optB88-vdW//rev-vdW-DF2 predicts that the reaction Mo(CH2CHCH2)Cp(CO)* → Mo(CH2CHCH2)(CO)* + (Cp)* on Mo(321) (remark: this method puts whole depositions too far uphill) has a reaction energy with each species adsorbed separately of -0.85 eV.
r2SCAN meta-GGA predicts that an O atom (bonded to 1 In and 3 Zn; 3.34 Å from the defect) at an O vacancy (charge 0; the missing O was bonded to 1 In and 3 Zn; nearest metals Zn at 1.4 Å, Zn at 1.8 Å, Zn at 1.9 Å, In at 2.3 Å and Zn at 3.0 Å) in amorphous indium-zinc oxide (1:1 In:Zn) (remark: not checked against measurements; a learned potential made the glass; with the core hole its sign may differ) has a ΔEB(O 1s, initial state) with respect to the pristine-film O average of -0.18 eV and an initial-state chemical shift of the O 1s XPS binding energy from the same atom's defect-free value of -0.02 eV.
LDA on r2SCAN+rVV10 geometries gives an unsupported (011) nanosheet comprising 8 cationic layers of orthorhombic Pbcn-ZrO₂ (indexed on a 5.0 × 5.6 × 5.2 Å cell, with 2 H2O taken up on each face per 38 Å² cell) (remark: the same calculation in r2SCAN+rVV10 missed its lab check; the Pbcn crystal isn't quite a minimum; it may have no barrier to the lower form; rough, as the bare film leaves this phase; only metastable) an E_ads per H₂O on the clean slab (negative if exothermic) of -1.564 eV.
DFT-LDA gives antipolar orthorhombic (Pbca) HfO2 with Al on 6.25% of the cation sites and compensating vacancies on 1.56% of the O sites (clamped to the polar phase's (001) plane at -3% biaxial strain, in its own lowest orientation, one quasi-random Hf30Al2O63 cell) (remark: not checked against measurements) a ΔE vs. polar Pca21 film of -71.2 meV per formula unit.